Calculated properties

Ni4GaGe3 (Cm) / DFT-r2SCAN / mean Ni Bader volume 11.7 Å3 / mean Ga Bader volume 13.0 Å3 / mean Ge Bader volume 15.3 Å3
C6H14Cl2Na2O9S2 (C2/c) / r²SCAN+rVV10 / mean Na Bader volume 8.1 Å3 / mean H Bader volume 5.4 Å3 / mean C Bader volume 7.7 Å3 / mean O Bader volume 17.1 Å3 / mean S Bader volume 5.0 Å3 / mean Cl Bader volume 31.6 Å3
Hf5Fe4Ir (P4/mmm) / DFT-r2SCAN / mean Hf Bader volume 13.7 Å3 / mean Fe Bader volume 17.1 Å3 / mean Ir Bader volume 22.2 Å3
CrP3O9 (Cc) / r²SCAN+U / mean Cr Bader volume 7.6 Å3 / mean P Bader volume 2.8 Å3 / mean O Bader volume 15.6 Å3
C3H6BiN9O (P2_1/c) / r²SCAN+rVV10 / mean Bi Bader volume 17.6 Å3 / mean C Bader volume 9.2 Å3 / mean O Bader volume 16.1 Å3 / mean N Bader volume 13.5 Å3 / mean H Bader volume 6.6 Å3
CrCo5 (Cm) / DFT-r2SCAN / mean Cr Bader volume 10.1 Å3 / mean Co Bader volume 11.1 Å3
C22H8I2O2 (P2_1/c) / r²SCAN+rVV10 / mean C Bader volume 9.7 Å3 / mean H Bader volume 6.0 Å3 / mean O Bader volume 17.4 Å3 / mean I Bader volume 42.6 Å3
Ca3ScRh8 (R3m) / DFT-r2SCAN / mean Ca Bader volume 12.4 Å3 / mean Sc Bader volume 11.6 Å3 / mean Rh Bader volume 19.7 Å3
CsMo3Te3 (P6_3/m) / r²SCAN+rVV10 / mean Cs Bader volume 37.2 Å3 / mean Mo Bader volume 15.4 Å3 / mean Te Bader volume 40.4 Å3
Ti2PtZn2 (I4/mmm) / DFT-r2SCAN / mean Ti Bader volume 10.9 Å3 / mean Pt Bader volume 21.2 Å3 / mean Zn Bader volume 16.2 Å3
CsAgMnCl4 (P2_1/m) / r²SCAN+U+rVV10 / mean Cs Bader volume 37.6 Å3 / mean Ag Bader volume 20.6 Å3 / mean Mn Bader volume 13.2 Å3 / mean Cl Bader volume 31.2 Å3
KAuSn3 (I4mm) / DFT-r2SCAN / mean K Bader volume 21.2 Å3 / mean Au Bader volume 30.6 Å3 / mean Sn Bader volume 30.0 Å3
ScPd6Al (P4/mmm) / DFT-r2SCAN / mean Sc Bader volume 9.8 Å3 / mean Pd Bader volume 17.2 Å3 / mean Al Bader volume 7.5 Å3
LiLuSe2 (R-3m) / DFT-r2SCAN / mean Li Bader volume 4.0 Å3 / mean Lu Bader volume 14.3 Å3 / mean Se Bader volume 35.2 Å3
MgAu2F12 (P-4m2) / r²SCAN+rVV10 / mean Mg Bader volume 5.7 Å3 / mean Au Bader volume 12.0 Å3 / mean F Bader volume 14.2 Å3
Ca2Sc3S6 (C2/m) / DFT-r2SCAN / mean Ca Bader volume 13.1 Å3 / mean Sc Bader volume 10.4 Å3 / mean S Bader volume 29.7 Å3
Li2Ta4O11 (R-3c) / DFT-r2SCAN / mean Li Bader volume 4.0 Å3 / mean Ta Bader volume 8.9 Å3 / mean O Bader volume 14.4 Å3
CsAcSnSe3 (P2_1/m) / r²SCAN+rVV10 / mean Cs Bader volume 39.6 Å3 / mean Ac Bader volume 26.1 Å3 / mean Sn Bader volume 26.3 Å3 / mean Se Bader volume 42.2 Å3
ErPt2Si2 (I4/mmm) / DFT-r2SCAN / mean Er Bader volume 15.2 Å3 / mean Pt Bader volume 21.4 Å3 / mean Si Bader volume 13.1 Å3
Rh4Zn3As (P4/mmm) / DFT-r2SCAN / mean Rh Bader volume 15.7 Å3 / mean Zn Bader volume 10.4 Å3 / mean As Bader volume 13.4 Å3
CsKSnO3 (C2/c) / DFT-r2SCAN / mean Cs Bader volume 34.2 Å3 / mean K Bader volume 18.8 Å3 / mean Sn Bader volume 12.4 Å3 / mean O Bader volume 17.3 Å3
LaGdV2O8 (I-4m2) / DFT-r2SCAN / mean La Bader volume 17.4 Å3 / mean Gd Bader volume 14.4 Å3 / mean V Bader volume 7.5 Å3 / mean O Bader volume 15.9 Å3
CaPdGa (Pbcm) / DFT-r2SCAN / mean Ca Bader volume 14.6 Å3 / mean Pd Bader volume 26.2 Å3 / mean Ga Bader volume 20.5 Å3
Y5Sc4Rh4 (I4/m) / DFT-r2SCAN / mean Y Bader volume 19.1 Å3 / mean Sc Bader volume 14.3 Å3 / mean Rh Bader volume 36.1 Å3
C36 ScFe2 / DFT-r2SCAN / mean Sc Bader volume 11.1 Å3 / mean Fe Bader volume 16.3 Å3
CsInTe2 (C2/c) / r²SCAN+rVV10 / mean Cs Bader volume 41.7 Å3 / mean In Bader volume 24.0 Å3 / mean Te Bader volume 52.6 Å3
CsLiMoO4 (P63) / DFT-r2SCAN / mean Cs Bader volume 36.1 Å3 / mean Li Bader volume 3.1 Å3 / mean Mo Bader volume 11.4 Å3 / mean O Bader volume 19.5 Å3
NiZnGa (Pmmm) / DFT-r2SCAN / mean Ni Bader volume 13.0 Å3 / mean Zn Bader volume 15.2 Å3 / mean Ga Bader volume 16.0 Å3
Ca3IrO6 (R-3) / DFT-r2SCAN / mean Ca Bader volume 12.0 Å3 / mean Ir Bader volume 10.7 Å3 / mean O Bader volume 15.2 Å3
Li3Pb2NpSe6 (C2/m) / r²SCAN+rVV10 / mean Li Bader volume 4.1 Å3 / mean Pb Bader volume 23.8 Å3 / mean Np Bader volume 20.1 Å3 / mean Se Bader volume 34.4 Å3
Hf2V3Ir (R-3m) / DFT-r2SCAN / mean Hf Bader volume 14.9 Å3 / mean V Bader volume 13.9 Å3 / mean Ir Bader volume 25.4 Å3
InGeIrO6 (P-31c) / DFT-r2SCAN / mean In Bader volume 11.9 Å3 / mean Ge Bader volume 6.1 Å3 / mean Ir Bader volume 11.4 Å3 / mean O Bader volume 11.8 Å3